At the PBEsol level, the point defect Re_Mn in MnPd3Al4 (P4/mmm, tetragonal) (1 in 4) shows a substitutional energy of 0.2 eV.

At the evGW@r²SCAN level, Zr2SOH2Br2 (Pm) shows a computed band gap Eg of 4.1 eV.

At the HSE06 level, the (110) surface of Co2Ni3 (I4/mmm) (5.2 Å film) (remark: doubtful: the run may have ended in a false, metastable or unconverged electronic or spin state) shows a net spin moment of 1.3 Bohr magnetons per atom.

At the r2SCAN level, the (010) face of ordered Cd0.8Zn0.2Se0.4Te0.6 (Imm2, orthorhombic) (8.8 Å film) shows a valence band maximum below the vacuum level of 5.6 eV.